HfS₂Se₂Sn (P3m1)
functional: LDA
calculated bandgap: 0.43 eV

tungsten sulfide (WS₂), 2D slab, 2L, θ = 180°, S atop S
functional: HSE06@PBE
calculated bandgap: 2.20 eV

BrGeI, 2D slab
functional: HSE06
calculated bandgap: 3.11 eV

AlGaInN₂Sb (Cm), 2/2 SL
functional: PBEsol
calculated bandgap: 0.00 eV

AsGaInP (P3m1)
functional: PBE
calculated bandgap: 0.00 eV

InSSeTa (Pmm2), 3/3 SL
functional: AM05
calculated bandgap: 0.00 eV

AlAsGaP (Pmm2), 3/3 SL
functional: HSE06@PBE
calculated bandgap: 2.02 eV

ordered MgSe₀.₅S₀.₅ (P4/nmm), 4/4 SL
functional: r2SCAN
calculated bandgap: 2.79 eV